First-principles data

With r²SCAN, we obtain for Ge2Pd3Y2 in C2/m a germanium 4p occupation number per atom of 3.0 and a germanium 4p band centre (filled states only, Fermi level at zero) of -3.09 eV.

With r²SCAN, we obtain for Ba3Nb2O5S2 in I4/mmm a barium 5p occupation number per atom of 5.9, a barium 5p band centre (filled states only, Fermi level at zero) of -13.33 eV, a niobium 4d occupation number per atom of 3.0, a niobium 4d band centre (filled states only, Fermi level at zero) of -4.55 eV, an oxygen 2p occupation number per atom of 5.0 and an oxygen 2p band centre (filled states only, Fermi level at zero) of -5.40 eV.

Calculations on GaLa3Se6 in Cmc21 with r2SCAN+rVV10 yield a selenium 4p occupation number per atom of 4.6 and a Se 4p-band center vs. VBM (occupied states) of -1.71 eV.

With r²SCAN, we obtain for Ag2Mg8Rh in C2/m a rhodium 4d occupation number per atom of 9.0, a rhodium 4d band centre (filled states only, Fermi level at zero) of -2.11 eV, a silver 4d occupation number per atom of 9.9 and a silver 4d band centre (filled states only, Fermi level at zero) of -5.47 eV.

Calculations on Cu6Ge2Mn in C2/m with r²SCAN yield a manganese 3d occupation number per atom of 5.6, a manganese 3d band centre (filled states only, Fermi level at zero) of -3.18 eV, a copper 3d occupation number per atom of 9.7, a copper 3d band centre (filled states only, Fermi level at zero) of -3.27 eV, a germanium 4s occupation number per atom of 1.6 and a germanium 4s band centre (filled states only, Fermi level at zero) of -8.89 eV.

Calculations on AgAu2SnTe4 in I-42m with r2SCAN+rVV10 yield a tin 5p occupation number per atom of 2.2, a tellurium 5s occupation number per atom of 1.8, a tellurium 5s band centre (filled states only, Fermi level at zero) of -11.60 eV, a tellurium 5p occupation number per atom of 4.4 and a tellurium 5p band centre (filled states only, Fermi level at zero) of -3.06 eV.

With r²SCAN, we obtain for Ca2F8GaNa in Cmmm a gallium 4s occupation number per atom of 0.4, a Ga 4s-band center vs. VBM (occupied states) of -4.64 eV, a gallium 4p occupation number per atom of 0.5, a Ga 4p-band center vs. VBM (occupied states) of -2.78 eV, a fluorine 2p occupation number per atom of 5.7 and a F 2p-band center vs. VBM (occupied states) of -1.07 eV.

With r²SCAN, we obtain for GaNi2RuSc4 in R-3m a scandium 3d occupation number per atom of 1.9, a scandium 3d band centre (filled states only, Fermi level at zero) of -2.05 eV, a nickel 3d occupation number per atom of 8.8, a nickel 3d band centre (filled states only, Fermi level at zero) of -2.04 eV, a ruthenium 4d occupation number per atom of 7.6 and a ruthenium 4d band centre (filled states only, Fermi level at zero) of -2.17 eV.